Calculated properties

Task: estimate the r²SCAN+rVV10 result for an unsupported (111) nanosheet comprising 2 cationic layers of m-Hf$_{0.5}$Zr$_{0.5}$O$_{2}$ (P21/c) (Hf and Zr in alternate planes, with 4 × (O replaced by 2 F) on each face per 49 Å² cell) (remark: not checked against measurements; it may have no barrier to the lower form; only metastable).
Answer: vertical distance from cation layer 1 to cation layer 2, counted from the face where the vacuum level is higher 2.836 Å

Task: estimate the r²SCAN+rVV10 result for a slab model of the tetragonal HfO$_{2}$ (112) surface (P42/nmc, free-standing, 8 cation layers) (indexed on a 3.6 × 3.6 × 5.2 Å cell, at -3% biaxial strain, bare) (remark: not checked against measurements; it may have no barrier to the lower form; only metastable).
Answer: cation interlayer distance d_1,2, counted from the surface and averaged over the two sides of the slab 1.622 Å, cation interlayer distance d_2,3, counted from the surface and averaged over the two sides of the slab 1.949 Å, cation interlayer distance d_3,4, counted from the surface and averaged over the two sides of the slab 1.939 Å and cation interlayer distance d_4,5, counted from the surface and averaged over the two sides of the slab 1.835 Å

Q: What does r²SCAN+rVV10 give for an unsupported (010) nanosheet comprising 2 cationic layers of m-ZrO$_{2}$ (P21/c) (bare) (remark: not checked against measurements; it may have no barrier to the lower form; only metastable)?
A: The vertical distance from cation layer 1 to cation layer 2, counted from the face where the vacuum level is higher is 2.593 Å.